Computed values

r²SCAN predicts that FePd<sub>4</sub>V (P4/mmm) has a ρ × λ (worst axis) of 59.2 ×10⁻¹⁶ Ω m².